DFT results

Formula & Symmetry & Case & Method & Remark & Anisotropic component (A∥ − A_iso)/2 of the ⁹¹Zr hyperfine tensor [MHz] \\
\hline
monoclinic ZrO2 & P21/c & F on O's site next to La on Zr's site, charge +1, spin 1/2, on the O site with 3 Zr at a mean 2.09 Å, about C1 symmetry, nucleus: Zr with 7 O at 2.02 to 2.37 Å, 2.12 Å from the atom with the most spin & PBEsol on HSE06 geometries & a lower, rearranged state exists; the isotropic part lacks core polarization & -1.56 \\